## VRh4Cu3 (space group C2/m)
r²SCAN results
volume: 12.9 Å³/atom